## thermally driven ALD of NiSi2 on (111)-oriented, Si-terminated NiSi2 with the pulse sequence [Ni(acac)2] → SiH4, doses: 10 Pa for 2 s then 100 Pa for 10 s, with 5 s purges, acac: acetylacetonate
a mean-field microkinetic model on RPBE//rev-vdW-DF2 (worse than guessing on published processes) results
remark: this model missed its lab check; the model has no sink for the precursor's carbon, so any that stays limits growth; saturation is unsure, as dense layers rebuild the surface; no growth of NiSi2; that may be false, as this functional puts deposition too far uphill
net per-cycle Ni growth at 100 °C: 0.00 atoms/nm²
net per-cycle Si growth at 100 °C: 0.00 atoms/nm²
net per-cycle Ni growth at 200 °C: 0.00 atoms/nm²
net per-cycle Si growth at 200 °C: 0.00 atoms/nm²
net per-cycle Ni growth at 300 °C: 0.00 atoms/nm²
net per-cycle Si growth at 300 °C: 0.00 atoms/nm²